Computed values

* C17H12Mn2O5 (Pmn21): r2SCAN+rVV10 electron density of states mass 13 m_e, effective density of conduction states at 300 K 1.1e+21 per cm³, distance to the next conduction band 0.00 eV, hole density of states mass 23 m_e, effective density of valence states at 300 K 2.7e+21 per cm³, distance to the next valence band 0.00 eV
* BaSrZn (P4/mmm, tetragonal): r2SCAN resistivity times mean free path along worst axis 65.0 ×10⁻¹⁶ Ω m²
* Ba₂Pd(AsO₄)₂ (C2/m, monoclinic): r2SCAN bulk modulus 58 GPa
* Hf₂ZrNi₄Bi₄ (I4̄2m, tetragonal): r2SCAN shifted to the HSE06 gap refractive index at long wavelengths 4.45, electronic permittivity 19.8, refractive index at 589 nm 4.96, birefringence at long wavelengths 0.075, birefringence at 589 nm 0.481, onset of direct absorption at 1 per μm 1.20 eV
* K₂CuBr₂Cl (Cmcm, orthorhombic): r2SCAN+rVV10 electron density of states mass 0.45 m_e, effective density of conduction states at 300 K 7.7e+18 per cm³, distance to the next conduction band 1.52 eV, hole mass 6.0 m_e, hole density of states mass 6.2 m_e, effective density of valence states at 300 K 3.9e+20 per cm³
* C15 ScNi₂: r2SCAN permittivity at 633 nm (ε1) -15, permittivity at 633 nm (ε2) 19
* BaSrPd₂In₂ (P3̄m1, trigonal): r2SCAN electrons per atom (filled shells, In 5p) 2.3, band centre from the Fermi level (filled shells, In 5p) -1.87 eV
* SrCu(HF2)F4 (P-1): r2SCAN electron density of states mass 17 m_e, effective density of conduction states at 300 K 1.7e+21 per cm³, hole mass 9.1 m_e, hole density of states mass 10 m_e, effective density of valence states at 300 K 8.5e+20 per cm³, distance to the next valence band 0.08 eV